| compound | space group | case | functional | remark | result |
|---|---|---|---|---|---|
| Zn₂TiSnO₆ | No. 146 | - | DFT-LDA | doubtful: it includes the strain energy of another functional's geometry | formation energy -2.25 eV atom⁻¹ |
| HfWO4 | Pmmm | (010) surface, 17.1 Å film | DFT (PBEsol) | - | work function φ 3.35 eV |
| (112̄0)-oriented ilmenite KSbO₃ surface | - | 8.2 Å slab | DFT (PBEsol) | - | electron affinity (EA) 3.88 eV |
| NbSiC₂ | No. 160 | neutral Nb vacancy (VNb), 28-atom supercell | DFT (PBE) | - | average outward displacement of the defect's nearest neighbors 0.094 Å; displacement d_max of the most displaced host atom 0.105 Å |